First-principles data

| Formula | Case | Theory | Remark | Result |
|---|---|---|---|---|
| aqueous complexation of [Fe(H2O)6]³⁺ with the dianion C4H4O5²⁻ yielding [Fe(C4H4O5)(H2O)4]⁺ plus 2 H2O | ligand, in any protonation state: L-malate | ωB97M-V/SMD//B3LYP-D4 with no outer waters | this method missed its lab check; the method's mean absolute error on like measurements is 8.1 log units | log10 of the complex formation constant at 25 °C 28.2; standard Gibbs energy of reaction (ΔrG°) at 25 °C -160.7 kJ mol⁻¹ |
| aqueous complexation of [Co(H2O)6]³⁺ with the dianion C3H2O4²⁻ yielding [Co(C3H2O4)(H2O)4]⁺ plus 2 H2O | ligand, in any protonation state: malonate | r2SCAN-D4/SMD//B3LYP-D4 with 12 explicit outer waters | the same calculation in ωB97M-V/SMD missed its lab check; the method's mean absolute error on like measurements is 1.9 log units; a structure keeps a stray imaginary mode | log10 of the complex formation constant at 25 °C 16.2 |
| [Ba(H2O)9]²⁺ + H2PO4⁻ = [Ba(H2PO4)(H2O)8]⁺ + H2O (aqueous) | ligand, in any protonation state: phosphate | ωB97M-V/SMD//B3LYP-D4 with 12 explicit outer waters | this method missed its lab check; the method's mean absolute error on like measurements is 1.8 log units | log10 of the complex formation constant at 25 °C -0.8; standard Gibbs energy of reaction (ΔrG°) at 25 °C 4.5 kJ mol⁻¹ |
| the aqueous equilibrium [Pb(H2O)6]²⁺ + C3H2O4²⁻ ⇌ [Pb(C3H2O4)(H2O)3] + 3 H2O | ligand, in any protonation state: malonate | PBE0-D3(BJ)/SMD//B3LYP-D4 with 12 explicit outer waters | the same calculation in ωB97M-V/SMD missed its lab check; the method's mean absolute error on like measurements is 2.2 log units | log10 of the complex formation constant at 25 °C 7.6 |
| complex formation in water (H2P2O7²⁻ + [In(H2O)6]³⁺ ⇌ [In(H2P2O7)(H2O)5]⁺ + H2O) | ligand, in any protonation state: pyrophosphate | ωB97M-V/SMD//B3LYP-D4 with no outer waters | this method missed its lab check; the method's mean absolute error on like measurements is 8.1 log units | log10 of the complex formation constant at 25 °C 17.3; standard Gibbs energy of reaction (ΔrG°) at 25 °C -98.8 kJ mol⁻¹ |
| aqueous complexation reaction [Ag(H2O)4]⁺ + Cl⁻ = [AgCl(H2O)3]⁰ + H2O | - | ωB97M-V/SMD//B3LYP-D4 with 12 explicit outer waters | this method missed its lab check; the method's mean absolute error on like measurements is 1.8 log units | log10 of the complex formation constant at 25 °C 2.0; standard Gibbs energy of reaction (ΔrG°) at 25 °C -11.4 kJ mol⁻¹ |
| complex formation equilibrium [In(C2H8N2)(H2O)4]³⁺ + C2H8N2 ⇄ [In(C2H8N2)2(H2O)2]³⁺ + 2 H2O in aqueous medium | ligand, in any protonation state: ethylenediamine | PBE0-D3(BJ)/SMD//B3LYP-D4 with 12 explicit outer waters | the same calculation in ωB97M-V/SMD missed its lab check; the method's mean absolute error on like measurements is 2.2 log units; a structure keeps a stray imaginary mode | log10 of the complex formation constant at 25 °C 11.5 |
| the aqueous equilibrium [Zn(H2O)6]²⁺ + C2H3N ⇌ [Zn(C2H3N)(H2O)5]²⁺ + H2O | ligand, in any protonation state: acetonitrile | ωB97M-V/SMD//B3LYP-D4 with 12 explicit outer waters plus a DLPNO-CCSD(T) correction found without them | the same calculation in ωB97M-V/SMD missed its lab check; the method's mean absolute error on like measurements is 2.3 log units | log10 of the complex formation constant at 25 °C 0.7 |
| the aqueous equilibrium [Ga(H2O)6]³⁺ + C2H3O2⁻ ⇌ [Ga(C2H3O2)(H2O)5]²⁺ + H2O | ligand, in any protonation state: acetate | DLPNO-CCSD(T)/CBS//B3LYP-D4 plus ωB97M-V/SMD solvation with no outer waters | the same calculation in ωB97M-V/SMD missed its lab check; the method's mean absolute error on like measurements is 9.5 log units | log10 of the complex formation constant at 25 °C 15.1 |
| reaction [Cu(H2O)6]²⁺ + C3H6NO2⁻ ⇌ [Cu(C3H6NO2)(H2O)4]⁺ + 2 H2O in aqueous solution | ligand, in any protonation state: L-alaninate | ωB97M-V/SMD//B3LYP-D4 with no outer waters | this method missed its lab check; the method's mean absolute error on like measurements is 8.1 log units | log10 of the complex formation constant at 25 °C 18.9; standard Gibbs energy of reaction (ΔrG°) at 25 °C -107.7 kJ mol⁻¹ |
| ligand exchange reaction [Zn(NH3)2(H2O)4]²⁺ + NH3 → [Zn(NH3)3(H2O)3]²⁺ + H2O in water | - | ωB97M-V/SMD//B3LYP-D4 with no outer waters | this method missed its lab check; the method's mean absolute error on like measurements is 8.1 log units | log10 of the complex formation constant at 25 °C 4.3; standard Gibbs energy of reaction (ΔrG°) at 25 °C -24.3 kJ mol⁻¹ |
| aqueous complexation reaction [Cu(H2O)4]⁺ + Br⁻ = [CuBr(H2O)3]⁰ + H2O | - | ωB97M-V/C-PCM//B3LYP-D4 with no outer waters | the same calculation in ωB97M-V/SMD missed its lab check | log10 of the complex formation constant at 25 °C 7.5 |
| formation of [Fe(C3H3NS)(H2O)5]³⁺ from [Fe(H2O)6]³⁺ and C3H3NS in water with loss of H2O | ligand, in any protonation state: thiazole | ωB97M-V/C-PCM//B3LYP-D4 with no outer waters | the same calculation in ωB97M-V/SMD missed its lab check | log10 of the complex formation constant at 25 °C 4.8 |
| formation of dissolved [Zn(SO3)(H2O)5] from [Zn(H2O)6]²⁺ and SO3²⁻ in water with release of H2O | ligand, in any protonation state: sulfite | ωB97M-V/C-PCM//B3LYP-D4 with no outer waters | the same calculation in ωB97M-V/SMD missed its lab check | log10 of the complex formation constant at 25 °C 21.7 |
| formation of the neutral complex [Pb(C2O4)(H2O)2] from [Pb(H2O)6]²⁺ and C2O4²⁻ with release of 4 H2O in aqueous solution | ligand, in any protonation state: oxalate | LC-ωPBE-D3(BJ)/SMD//B3LYP-D4 with no outer waters | the same calculation in ωB97M-V/SMD missed its lab check; the method's mean absolute error on like measurements is 8.8 log units | log10 of the complex formation constant at 25 °C 17.1 |
| complex formation in water (C4H2O4²⁻ + [Ru(H2O)6]³⁺ ⇌ [Ru(C4H3O4)(OH)(H2O)4]⁺ + H2O) | ligand, in any protonation state: maleate | r2SCAN-D4/SMD//B3LYP-D4 with no outer waters | the same calculation in ωB97M-V/SMD missed its lab check; the method's mean absolute error on like measurements is 8.8 log units | log10 of the complex formation constant at 25 °C 27.3 |
| anation of [Ce(H2O)8]³⁺ by C2H3O2⁻ in aqueous medium to yield [Ce(C2H3O2)(H2O)7]²⁺ and H2O | ligand, in any protonation state: acetate | PBE0-D3(BJ)/SMD//B3LYP-D4 with no outer waters | the same calculation in ωB97M-V/SMD missed its lab check; the method's mean absolute error on like measurements is 8.8 log units | log10 of the complex formation constant at 25 °C 6.9 |
| the aqueous equilibrium [Pb(NH3)2(H2O)2]²⁺ + NH3 ⇌ [Pb(NH3)3(H2O)2]²⁺ | - | ωB97M-V/SMD//B3LYP-D4 with no outer waters | this method missed its lab check; the method's mean absolute error on like measurements is 8.1 log units | log10 of the complex formation constant at 25 °C 1.6; standard Gibbs energy of reaction (ΔrG°) at 25 °C -9.3 kJ mol⁻¹ |